First-principles data

HSE06 gives Y2ScLaO6 in R3 (lattice fixed to that of LaScBi2O6) a calculated energy gap of 5.38 eV. PBE0@PBE gives ordered Sn0.5Si0.5O2 in P2 (ε_[010] = -1.5%, uniaxial) a calculated energy gap of 4.71 eV. GW (G₀W₀@PBE) predicts that cubic perovskite yttrium orthoaluminate has a calculated energy gap of 4.57 eV. In the lab, CdS (F-43m) shows a band gap of 2.42 eV (sphalerite, 298 K). RPBE gives cubic cadmium sulfide in F-43m a calculated energy gap of 1.25 eV. HSE06@PBE gives ordered K3Ta0.5Nb0.5Se8 in C2 (-2% (001) biaxial strain) a calculated energy gap of 1.57 eV. HSE06@PBE predicts that Hf3ZrO8 in Amm2 (+1.6% uniaxial strain along [100]) has a calculated energy gap of 6.31 eV. PBEsol predicts that TiSrY2O6 in R32 (at p = 2 GPa) has a calculated energy gap of 2.25 eV. When Bi4Ti3O12 (phase not stated) at ambient pressure is measured, the band gap is 3.1 eV. HSEsol gives Bi4Ti3O12 (bismuth titanate) in C2/m (at p = 12 GPa) a calculated energy gap of 3.45 eV.